Task: estimate the LDA result for Bi-site Sr (SrBi) (site 3 of 3) in bismuth monotelluride in P-3m1 (1 out of 18).
Answer: computed energy separation between the highest filled and lowest empty states 0.000 eV

Q: What does r2SCAN+D3(BJ)-ATM give for Al-site Mg (MgAl) in In2Ga3AlSb6 in Pm (1 out of 4)?
A: The computed energy separation between the highest filled and lowest empty states is 0.000 eV.

Q: What does HSE06 give for a neutral P vacancy (3-fold site) in Ca3Cu2Zn2P4 in P-3m1 (33-atom cell)?
A: The computed energy separation between the highest filled and lowest empty states is 0.000 eV.

Task: estimate the r2SCAN+D3(BJ) result for Se-site As (AsSe) (site 1 of 2) in ordered HgS0.25Se0.75 in Pmn2_1 (1 out of 12).
Answer: computed energy separation between the highest filled and lowest empty states 0.000 eV

Q: What does HSE06 give for In-site Mn (MnIn) in delafossite silver indium oxide in R-3m (1 out of 7)?
A: The computed energy separation between the highest filled and lowest empty states is 1.547 eV, the M_tot per cell is 4 μB and the maximum local spin moment is 3.587 μB.

Q: What does rev-vdW-DF2 give for a neutral vacancy on the Ge sublattice (VGe) in ordered Ge0.125Si0.875 in Pmn2_1 (32 atoms per supercell)?
A: The computed energy separation between the highest filled and lowest empty states is 0.000 eV.

Q: What does rVV10 give for As-site Si (SiAs) in arsenic(III) telluride in P-1 (1 out of 18)?
A: The computed energy separation between the highest filled and lowest empty states is 0.000 eV.

Q: What does r2SCANh give for BiSb11Te12 in P-3m1 (middle pair) (remark: doubtful)?
A: The computed energy separation between the highest filled and lowest empty states is 0.131 eV.

Task: estimate the HSE06+SOC result for Zr-site Pd (PdZr) in zirconium pentatelluride in Cmcm (1 out of 6) (remark: doubtful).
Answer: computed energy separation between the highest filled and lowest empty states 0.156 eV

Q: What does PBEsol give for a neutral Nb-on-Sn antisite defect (NbSn) (4-fold site) in Nb4Pt5Sn5 in I-4 (28 atoms per supercell)?
A: The computed energy separation between the highest filled and lowest empty states is 0.000 eV.

Q: What does DSH give for O-site N (NO) (2-fold site) in BaO8Cl2 in Fddd (1 out of 32)?
A: The computed energy separation between the highest filled and lowest empty states is 5.713 eV, the M_tot per cell is 1 μB and the maximum local spin moment is 0.586 μB.

Task: estimate the HSE06 result for Cd-site P (PCd) in stannite-type Cu2CdSnTe4 (1 out of 4).
Answer: computed energy separation between the highest filled and lowest empty states 0.000 eV

Task: estimate the HSE06 result for Cd-site Al (AlCd) in chalcopyrite cadmium tin diarsenide in I-42d (1 out of 8).
Answer: computed energy separation between the highest filled and lowest empty states 0.000 eV

Q: What does GW (G₀W₀@r2SCAN) give for O-site N (NO) (site 1 of 3) in strontium metaniobate in C2/m (1 out of 18)?
A: The computed energy separation between the highest filled and lowest empty states is 2.420 eV.

Task: estimate the r2SCAN+D3(BJ) result for Bi-site Ta (TaBi) (next to 3 Bi) in sulphotsumoite (Bi3Te2S) (1 out of 18).
Answer: computed energy separation between the highest filled and lowest empty states 0.000 eV

Q: What does r2SCAN give for Sb substituting for Ca in antiperovskite Ca3SnO in Pm-3m (1 in 21)?
A: The computed energy separation between the highest filled and lowest empty states is 0.000 eV.